First-principles data

- wurtzite GaN (space group P63mc), Ca on Ga's site, charge +1, spin 1, about Cs symmetry: DD-PBE0 on HSE06 geometries total spin population on the Ca atoms 0.08 electrons, total spin population on the Ga atoms -0.04 electrons, total spin population on the N atoms 1.96 electrons